Simulation summary

crystal & symmetry & method & result \\
\hline
tetragonal MgIrGe & P4/nmm & r²SCAN & bare intraband plasma frequency ħω_p 4.47 eV; minimum Drude plasma frequency over polarization directions 3.62 eV; ħω of the lowest plasmon 1.07 eV; width of the transparency window above the plasmon 0.00 eV; solar absorptance at zero transmittance 53 %; visible transmittance T$_{vis}$ at a film thickness of 10 nm 29 % \\
cubic Zr$_4$Ir$_7$Ge$_6$ & Im-3m & r²SCAN & d$_{NN}$(Ir–Ge) 2.55 Å; d$_{NN}$(Zr–Ir) 2.89 Å \\
Sc2NiPt9 & P4/mmm & r²SCAN & net spin moment 0.00 μB/atom \\
trigonal YHfSbO$_6$ & P-31c & r²SCAN & Y-site V$_{zz}$ 0.027 ×10²¹ V/m²; asymmetry parameter η of the Y EFG tensor 0.00; Hf-site V$_{zz}$ 18.4 ×10²¹ V/m²; asymmetry parameter η of the Hf EFG tensor 0.00; magnitude of C$_Q$(Hf) 1501 MHz; maximum hafnium nuclear quadrupole resonance (NQR) frequency 322 MHz \\